r²SCAN predicts that RhCuIn2 in No. 123 has an imaginary dielectric function ε_2 (interband only) at 3 eV of 12 and an imaginary dielectric function ε_2 (interband only) at 5 eV of 10.
r²SCAN+rVV10 predicts that AgBi2SbTe4 in No. 10 has an imaginary dielectric function ε_2 (interband only) at 0.5 eV of 63, an imaginary dielectric function ε_2 (interband only) at 0.75 eV of 19, an imaginary dielectric function ε_2 (interband only) at 1 eV of 16, an imaginary dielectric function ε_2 (interband only) at 1.25 eV of 36, an imaginary dielectric function ε_2 (interband only) at 1.5 eV of 41 and an imaginary dielectric function ε_2 (interband only) at 2 eV of 32.
r²SCAN predicts that TiNi2Rh in P4/mmm has an imaginary dielectric function ε_2 (interband only) at 3 eV of 25 and an imaginary dielectric function ε_2 (interband only) at 5 eV of 7.6.
r²SCAN predicts that Ag4Zn4Ga in No. 139 has an imaginary dielectric function ε_2 (interband only) at 0.5 eV of 70, an imaginary dielectric function ε_2 (interband only) at 0.75 eV of 59, an imaginary dielectric function ε_2 (interband only) at 1 eV of 44, an imaginary dielectric function ε_2 (interband only) at 1.25 eV of 32, an imaginary dielectric function ε_2 (interband only) at 1.5 eV of 26 and an imaginary dielectric function ε_2 (interband only) at 2 eV of 16.
r²SCAN gives TiIr4Zn2Ge in No. 123 an imaginary dielectric function ε_2 (interband only) at 3 eV of 20 and an imaginary dielectric function ε_2 (interband only) at 5 eV of 10.
r²SCAN predicts that Ca2LaY in No. 99 has an imaginary dielectric function ε_2 (interband only) at 3 eV of 4.3 and an imaginary dielectric function ε_2 (interband only) at 5 eV of 2.3.
r²SCAN predicts that Sr2TmReO6 in No. 225 has an imaginary dielectric function ε_2 (interband only) at 3 eV of 0.01 and an imaginary dielectric function ε_2 (interband only) at 5 eV of 4.9.
r²SCAN predicts that CaScAl2 in P4/mmm has an imaginary dielectric function ε_2 (interband only) at 3 eV of 13 and an imaginary dielectric function ε_2 (interband only) at 5 eV of 4.7.
r²SCAN gives Ni2RhGa3 in No. 123 an imaginary dielectric function ε_2 (interband only) at 3 eV of 11 and an imaginary dielectric function ε_2 (interband only) at 5 eV of 9.8.
r²SCAN+rVV10 predicts that ZrNbTe4 in C2/m has an imaginary dielectric function ε_2 (interband only) at 3 eV of 7.1 and an imaginary dielectric function ε_2 (interband only) at 5 eV of 9.7.
r²SCAN+rVV10 gives CuMg2GeSe4 in No. 121 an imaginary dielectric function ε_2 (interband only) at 0.5 eV of 0.00, an imaginary dielectric function ε_2 (interband only) at 0.75 eV of 0.00, an imaginary dielectric function ε_2 (interband only) at 1 eV of 0.99, an imaginary dielectric function ε_2 (interband only) at 1.25 eV of 4.9, an imaginary dielectric function ε_2 (interband only) at 1.5 eV of 5.2 and an imaginary dielectric function ε_2 (interband only) at 2 eV of 2.2.
r²SCAN predicts that γ-TiH in No. 131 has an imaginary dielectric function ε_2 (interband only) at 3 eV of 15 and an imaginary dielectric function ε_2 (interband only) at 5 eV of 3.7.
r²SCAN predicts that Hf6NiGe2 in No. 189 has an imaginary dielectric function ε_2 (interband only) at 3 eV of 13 and an imaginary dielectric function ε_2 (interband only) at 5 eV of 8.3.
r²SCAN predicts that Zr6ZnN in No. 2 has an imaginary dielectric function ε_2 (interband only) at 0.5 eV of 61, an imaginary dielectric function ε_2 (interband only) at 0.75 eV of 52, an imaginary dielectric function ε_2 (interband only) at 1 eV of 38, an imaginary dielectric function ε_2 (interband only) at 1.25 eV of 32, an imaginary dielectric function ε_2 (interband only) at 1.5 eV of 27 and an imaginary dielectric function ε_2 (interband only) at 2 eV of 23.
r²SCAN predicts that Pd5SnBi in P4/mmm has an imaginary dielectric function ε_2 (interband only) at 3 eV of 9.7 and an imaginary dielectric function ε_2 (interband only) at 5 eV of 6.4.
r²SCAN gives Ti3NbNi12 in No. 123 an imaginary dielectric function ε_2 (interband only) at 3 eV of 24 and an imaginary dielectric function ε_2 (interband only) at 5 eV of 7.0.
r²SCAN gives Zr2NiGa8 in No. 123 an imaginary dielectric function ε_2 (interband only) at 3 eV of 20 and an imaginary dielectric function ε_2 (interband only) at 5 eV of 11.
r²SCAN gives Ca4HfNb3N8 in R-3m an imaginary dielectric function ε_2 (interband only) at 0.5 eV of 15, an imaginary dielectric function ε_2 (interband only) at 0.75 eV of 4.6, an imaginary dielectric function ε_2 (interband only) at 1 eV of 2.2, an imaginary dielectric function ε_2 (interband only) at 1.25 eV of 1.3, an imaginary dielectric function ε_2 (interband only) at 1.5 eV of 0.87 and an imaginary dielectric function ε_2 (interband only) at 2 eV of 0.78.
r²SCAN gives NbRh4Pt4 in No. 139 an imaginary dielectric function ε_2 (interband only) at 0.5 eV of 120, an imaginary dielectric function ε_2 (interband only) at 0.75 eV of 95, an imaginary dielectric function ε_2 (interband only) at 1 eV of 71, an imaginary dielectric function ε_2 (interband only) at 1.25 eV of 49, an imaginary dielectric function ε_2 (interband only) at 1.5 eV of 38 and an imaginary dielectric function ε_2 (interband only) at 2 eV of 37.
r²SCAN predicts that Ag5PSe6 in No. 12 has an imaginary dielectric function ε_2 (interband only) at 3 eV of 9.0 and an imaginary dielectric function ε_2 (interband only) at 5 eV of 7.4.
r²SCAN predicts that Mg8Cu2Zn in Immm has an imaginary dielectric function ε_2 (interband only) at 3 eV of 6.0 and an imaginary dielectric function ε_2 (interband only) at 5 eV of 1.6.
r²SCAN predicts that Sc5P4S in I4/m has an imaginary dielectric function ε_2 (interband only) at 0.5 eV of 2.3, an imaginary dielectric function ε_2 (interband only) at 0.75 eV of 0.96, an imaginary dielectric function ε_2 (interband only) at 1 eV of 1.1, an imaginary dielectric function ε_2 (interband only) at 1.25 eV of 3.7, an imaginary dielectric function ε_2 (interband only) at 1.5 eV of 7.9 and an imaginary dielectric function ε_2 (interband only) at 2 eV of 9.6.
r²SCAN gives GdCo2B2 in No. 139 an imaginary dielectric function ε_2 (interband only) at 3 eV of 9.8 and an imaginary dielectric function ε_2 (interband only) at 5 eV of 8.1.
r²SCAN predicts that Pd6PtIn in No. 12 has an imaginary dielectric function ε_2 (interband only) at 0.5 eV of 132, an imaginary dielectric function ε_2 (interband only) at 0.75 eV of 71, an imaginary dielectric function ε_2 (interband only) at 1 eV of 47, an imaginary dielectric function ε_2 (interband only) at 1.25 eV of 35, an imaginary dielectric function ε_2 (interband only) at 1.5 eV of 28 and an imaginary dielectric function ε_2 (interband only) at 2 eV of 18.